Calculated properties

TiN (space group Fm-3m), on the lattice of InN
functional: PBEsol
average nearest-neighbor distance: 2.320 angstrom
avg. NN distance at the Ti site (6 neighbors): 2.320 angstrom

MnWAl2 (space group P4/mmm), constrained to the MnFeAl2 lattice
functional: PBE
average nearest-neighbor distance: 2.531 angstrom
avg. NN distance at the W site (8 neighbors): 2.531 angstrom

TaMo3C4 (space group Pm-3m), constrained to the TaV3C4 lattice
functional: PBEsol
average nearest-neighbor distance: 2.111 angstrom
avg. NN distance at the Mo site (6 neighbors): 2.111 angstrom

MnFeCo3Pd3 (space group P4mm), under biaxial strain of +1.6% in the (001) plane, other dimensions fixed
functional: PBE
average nearest-neighbor distance: 2.543 angstrom
minimum first-shell distance around Mn: 2.675 angstrom
d_max from Mn to its first coordination shell: 2.835 angstrom

PtSi (space group Pnma), on the lattice of NiSi
functional: PBEsol
average nearest-neighbor distance: 2.302 angstrom
avg. NN distance at the Pt site (10 neighbors): 2.466 angstrom

In8Te2Se5S, sheet, +3% in-plane uniaxial strain perpendicular to the shortest lattice vector, other dimensions fixed
functional: PBEsol
average nearest-neighbor distance: 2.660 angstrom
thickness d from the bottommost to the topmost atom: 5.596 angstrom
minimum first-shell distance around S: 2.547 angstrom
d_max from S to its first coordination shell: 2.561 angstrom

BaAgAs (space group P63/mmc), on the lattice of SrAgAs
functional: PBE
average nearest-neighbor distance: 2.887 angstrom
avg. NN distance at the Ba site (12 neighbors): 3.383 angstrom

InS, sheet, +1.5% in-plane uniaxial strain perpendicular to the shortest lattice vector, other dimensions fixed
functional: PBEsol
average nearest-neighbor distance: 2.518 angstrom
thickness d from the bottommost to the topmost atom: 5.123 angstrom
minimum first-shell distance around In: 2.518 angstrom
d_max from In to its first coordination shell: 2.771 angstrom

Ta2Mo2S5Se3 (space group Pm), +3% shear strain between [100] and [010]
functional: PBE+D3(BJ)
average nearest-neighbor distance: 2.447 angstrom
minimum first-shell distance around Ta: 2.421 angstrom
d_max from Ta to its first coordination shell: 2.590 angstrom

TiSn2Se6, sheet, +3% uniaxial strain along a shortest lattice vector, other dimensions held
functional: PBE
average nearest-neighbor distance: 2.667 angstrom
thickness d from the bottommost to the topmost atom: 3.166 angstrom
minimum first-shell distance around Sn: 2.723 angstrom
d_max from Sn to its first coordination shell: 2.781 angstrom

ZnS (space group F-43m), on the lattice of ZnSe
functional: PBEsol
average nearest-neighbor distance: 2.441 angstrom
avg. NN distance at the S site (4 neighbors): 2.441 angstrom

In2GaAlAs4 (space group Pmm2), constrained to the In2GaAlSb4 lattice
functional: PBEsol
average nearest-neighbor distance: 2.707 angstrom
avg. NN distance at the As site (4 neighbors): 2.741 angstrom

Pb4SSe2Te (space group Cm), +1.5% biaxial strain in the (100) plane, other dimensions held
functional: PBEsol
average nearest-neighbor distance: 3.049 angstrom
minimum first-shell distance around Se: 3.067 angstrom
d_max from Se to its first coordination shell: 3.146 angstrom

ZrSeTe, sheet, uniaxially strained in-plane by -1.6%, normal to a shortest lattice vector
functional: PBEsol
average nearest-neighbor distance: 2.727 angstrom
thickness d from the bottommost to the topmost atom: 3.417 angstrom
minimum first-shell distance around Te: 2.886 angstrom
d_max from Te to its first coordination shell: 2.901 angstrom
lateral strain ε_lat (in-plane): 0.288 %

Hf3VSe8, sheet, isotropic in-plane strain of +0.8%
functional: PBEsol
remark: doubtful
average nearest-neighbor distance: 2.576 angstrom
thickness d from the bottommost to the topmost atom: 3.232 angstrom
minimum first-shell distance around V: 2.528 angstrom
d_max from V to its first coordination shell: 2.528 angstrom

Ba2RuSnO6 (space group P4/mmm), [100] axis strained by +2%, remaining dimensions unchanged
functional: PBE
average nearest-neighbor distance: 2.223 angstrom
minimum first-shell distance around O: 2.045 angstrom
d_max from O to its first coordination shell: 2.119 angstrom

cubic perovskite NdAlO3 (space group Pm-3m), on the lattice of GdAlO3
functional: PBE
average nearest-neighbor distance: 2.023 angstrom
avg. NN distance at the Nd site (12 neighbors): 2.642 angstrom

Ru2CuAl6 (space group C2/m), +1.5% shear strain between [010] and [100]
functional: r2SCAN
average nearest-neighbor distance: 2.563 angstrom
minimum first-shell distance around Al: 2.538 angstrom
d_max from Al to its first coordination shell: 3.178 angstrom

PbZnSeTe (space group R3m), constrained to the PbCdSeTe lattice
functional: PBEsol
average nearest-neighbor distance: 2.803 angstrom
avg. NN distance at the Zn site (6 neighbors): 2.908 angstrom

Ag2PdSn (space group Pm), under biaxial strain of -1.5% in the (100) plane, other dimensions fixed
functional: r2SCAN
average nearest-neighbor distance: 2.798 angstrom
minimum first-shell distance around Sn: 2.772 angstrom
d_max from Sn to its first coordination shell: 3.098 angstrom

WZrRuN3 (space group P-6), constrained to the TaZrRuN3 lattice
functional: PBEsol
average nearest-neighbor distance: 2.113 angstrom
avg. NN distance at the W site (6 neighbors): 2.115 angstrom

FeSbAs (space group Pmn21), +1% biaxial strain in the (001) plane, other dimensions held
functional: PBE
average nearest-neighbor distance: 2.446 angstrom
minimum first-shell distance around Fe: 2.389 angstrom
d_max from Fe to its first coordination shell: 2.607 angstrom

NbMoN2 (space group P-6m2), on the lattice of HfMoN2
functional: PBEsol
average nearest-neighbor distance: 2.192 angstrom
avg. NN distance at the Nb site (6 neighbors): 2.217 angstrom

Hf2MoTi2N5 (space group Imm2), constrained to the Hf2ZrTi2N5 lattice
functional: PBE
average nearest-neighbor distance: 2.202 angstrom
avg. NN distance at the Mo site (6 neighbors): 2.241 angstrom

W4N3 (space group I4/mmm), constrained to the Nb4N3 lattice
functional: PBEsol
average nearest-neighbor distance: 2.163 angstrom
average distance from the W site to its first coordination shell: 2.196 angstrom

PdPtNi6 (space group P4/mmm), +1.12% [001]/[110] shear strain
functional: PBEsol
average nearest-neighbor distance: 2.531 angstrom
minimum first-shell distance around Ni: 2.531 angstrom
d_max from Ni to its first coordination shell: 2.553 angstrom

MgGeO3 (space group R32), constrained to the MgSnO3 lattice
functional: PBEsol
average nearest-neighbor distance: 2.019 angstrom
avg. NN distance at the Ge site (6 neighbors): 2.005 angstrom

PbSi2 (space group P3m1), constrained to the SnSi2 lattice
functional: r2SCAN
average nearest-neighbor distance: 2.455 angstrom
avg. NN distance at the Pb site (4 neighbors): 2.713 angstrom

In5GaAs6 (space group Cm), +1.5% shear strain between [001] and [010]
functional: PBE
average nearest-neighbor distance: 2.598 angstrom
minimum first-shell distance around In: 2.647 angstrom
d_max from In to its first coordination shell: 2.696 angstrom

MnFeBr4, sheet, constrained to the MnFeCl4 lattice
functional: PBEsol
average nearest-neighbor distance: 2.568 angstrom
thickness d from the bottommost to the topmost atom: 3.176 angstrom
avg. NN distance at the Br site (3 neighbors): 2.582 angstrom

CsCl-type KCl, constrained to the TlCl lattice
functional: r2SCAN
average nearest-neighbor distance: 3.321 angstrom
avg. NN distance at the K site (8 neighbors): 3.321 angstrom

WMoS3Te (space group P3m1), under biaxial strain of +3% in the (0001) plane, other dimensions fixed
functional: PBE+D3(BJ)
average nearest-neighbor distance: 2.484 angstrom
minimum first-shell distance around S: 2.426 angstrom
d_max from S to its first coordination shell: 2.445 angstrom